Simulation summary

According to RPBE, the (100) face of tetragonal CoGe3Y [I4mm] has an adsorption energy of H by RPBE of -0.16 eV.
According to RPBE, the (100) face of tetragonal CoGe3La [I4mm] has an adsorption energy of H by RPBE of -0.26 eV.